Calculated properties

* ZrRuTe [F-43m]: AM05 formation energy per atom -0.7 eV per atom